Computed values

crystal	symmetry	system	method	result	experiment
rhombohedral Ba2LaTaSe6	No. 148	-	DSH	calculated VBM–CBM gap 1.54 eV	-
rhombohedral BaMgTe2	No. 166	-	PET-OMAD-S (machine-learned potential)	bulk modulus 38 GPa	-
monoclinic CaAs2O6	No. 12	-	r2SCAN	transverse acoustic velocity v_T in polycrystalline form 2.677 km/s; Debye temperature derived from elastic moduli 358.6 K	-
cubic LiYC	No. 216	-	PBEsol	lowest zone-centre optic mode frequency (negative when imaginary) 408.8 cm^-1; Tr(κ_L)/3 at 300 K 39.49 W/m·K; average κ_L at 300 K (isotopically pure) 40.03 W/m·K; optical birefringence (extraordinary minus ordinary) 0.000	-
rhombohedral SiP	No. 166	-	r2SCAN+D3(BJ)	heat of formation -0.17 eV per atom	SiP (Cmc21): formation enthalpy -61.9 kJ/mol (298 K)
hexagonal CaAgAs	No. 186	in the CaAgSb lattice	r2SCANh	calculated VBM–CBM gap 0.43 eV	-
tetragonal V4FeNi	No. 123	-	PBEsol	heat of formation -0.08 eV per atom	-
orthorhombic InGa4P5	No. 44	-	LC-ωPBE	calculated VBM–CBM gap 6.53 eV	-